When a (0001) slab of AlGa8Pd6 (R-3) (t_film = 10.3 Å) is calculated with DFT (r2SCAN), the work function is 4.42 eV.
When Pb3ZnSSe3 (Amm2) is calculated with DFT (PBEsol) (remark: doubtful: the gap is so narrow that the bands may be inverted), the mean electron effective mass is 0.16 m_e.
When the point defect H_i^× in AgC2Cs (P4_2/mmc) (32-atom supercell, elemental reference states) is calculated with DFT (r2SCAN), the formation energy is 1.14 eV.
We ran hybrid DFT (HSE06) on AuK3Se2 (R-3c) and found that its calculated widest gap near the Fermi level is 3.013 eV and its calculated gap between filled and empty levels is 3.013 eV.
When a (1 1 0) slab of Mg4Sr (I4/m) (t_film = 20.3 Å) is calculated with DFT (PBEsol), the surface energy is 0.69 J/m2.
We ran DFT (r2SCAN) on LiZn2GaO4 (I-42m) and found that its lattice constant a is 4.508 Å and its lattice constant c is 8.872 Å.
When a (1 0 0) slab of Al2B2Fe2Pd (Cmmm) (t_film = 5.8 Å) is calculated with DFT (r2SCAN), the mean distance to the nearest neighbour is 2.099 Å, the distance between the film's outermost nuclei is 4.619 Å and the shortest distance between two atoms is 1.733 Å.
When a (1 1 0) slab of Al2Cu4Sr3 (C2/m) (t_film = 8.0 Å) is calculated with HISS, the work function is 2.79 eV.